Computed values

ZrCo4In (F-43m) (double counting: fixed, bands: pbesol, kelvin: 600) was studied in PBEsol+DMFT at 600 K with a fixed double counting, where its proportion of states on the magnetic ions at the poorer edge of the DMFT band gap, defined as 0 if the gap is absent or set by a broad band equals 0.00 %.

GaSnSb (P63/mmc) was studied in r²SCAN+rVV10, where its volumetric mass density equals 5.56 g/cm^3, its ΔE vs. competing phases equals 77 meV per atom, its crystal binding energy relative to isolated atoms equals 3.16 eV/atom and its total DOS at the Fermi energy equals 0.01 per eV per atom.

ZnGeSb2 (R3m) was studied in r²SCAN+D4, where its atomic volume equals 28.3 Å³/atom.

AlB3C3 (Pnma) was studied in diffusion Monte Carlo on cohesion (with LDA's fixed nodes, against r²SCAN), where its DMC correction to E_coh equals -0.08 eV/atom.

TlMg2RuO6 (R3) was studied in HSE06, where its calculated E_gap equals 2.49 eV.

YCuAlP (R3m) was studied in r²SCAN+rVV10, where its volumetric mass density equals 4.69 g/cm^3, its crystal binding energy relative to isolated atoms equals 4.70 eV/atom and its total DOS at the Fermi energy equals 0.256 per eV per atom.

Li4SeO5 (I4/m) was studied in diffusion Monte Carlo on cohesion (with LDA's fixed nodes), where its E_coh (DMC) equals 3.94 eV/atom.

LiBe3O2(BO3) (P21) was studied in diffusion Monte Carlo on cohesion (with LDA's fixed nodes), where its E_coh (DMC) equals 5.97 eV/atom.

Within r²SCAN, Co4ZnAl3 (Im-3m) is found to have a net magnetization of 0.00 Bohr magnetons per atom.

Within r²SCAN+rVV10, Al2RhSe5 (P21/c) is found to have a volumetric mass density of 5.30 g/cm^3, a ΔE vs. competing phases of 160 meV per atom, a crystal binding energy relative to isolated atoms of 4.01 eV/atom and a total DOS at the Fermi energy of 0.27 per eV per atom.

Within r²SCAN, Zr2Ir3Pt3 (Pmmm) is found to have an energy release (−ΔE) on reactive uptake of N2 of 1.51 eV per molecule and a N2 uptake by weight in the first reaction step of 1.4 %.

Within r²SCAN, CaSeO4 (Cmce) is found to have a r2SCAN electronic dielectric constant of 2.84.

KPO3 (Pbcm) was studied in r²SCAN+rVV10, where its bulk modulus equals 45 GPa.

ScMg3W6Si8 (P1) was studied in GGA-PBEsol, where its shear modulus equals 83 GPa and its Young's modulus equals 216 GPa.

Rb8Ba6Lu6PdTe7O42 (R-3) was studied in HSE06, where its calculated E_gap equals 1.57 eV.

Within r²SCAN+U, LuCuO3 (10-11) (P6122) (remark: may be polar) is found to have a surface energy σ of 1.13 J m-2.

Cu3Si3B2 (R-3) was studied in r²SCAN, where its atomic volume equals 13.2 Å³/atom.

La3As4 (P-1) was studied in r²SCAN+rVV10, where its E_f equals -1.54 eV/atom.

Within HSE06, CaSnCl6 (R-3) is found to have a calculated E_gap of 4.20 eV.

Within r²SCAN, the (101) surface of Bi2UO6 (P21/c) is found to have a surface energy σ of 0.72 J m-2.

Within HSEsol, K2Ta3Br9 (C2/m) is found to have a calculated E_gap of 1.86 eV.

Fe(OH)3·H2O (R3) was studied in r²SCAN+U+rVV10, where its E_f equals -1.18 eV/atom.

Mo3CoP4 (P-6m2) was studied in r²SCAN+rVV10, where its E_f equals -0.68 eV/atom.

Ni3GeS5 (Cmcm) was studied in r²SCAN+rVV10, where its atomic volume equals 17.8 Å³/atom.